hexagonal La2O3, N-Zr pair (N(O)–Zr(La)), charge +1, spin 1/2, on the O site with 6 La at a mean 2.73 Å, about C1 symmetry
functional: DD-PBE0 on HSE06 geometries
remark: this charge is never the stable one
integrated spin density summed over all La sites: 0.05 electrons
integrated spin density summed over all N sites: 0.85 electrons
integrated spin density summed over all O sites: 0.11 electrons
integrated spin density summed over all Zr sites: -0.01 electrons